At the r2SCAN level, NiBi<sub>8</sub>Si<sub>7</sub>O<sub>28</sub> (P1, triclinic) shows an incompressibility of 72 GPa.

At the r2SCAN level, the In<sub>3</sub>Ir<sub>2</sub>Sc<sub>3</sub>(10-10) surface (P-62m, hexagonal) shows a specific surface energy of 1.30 J/m^2.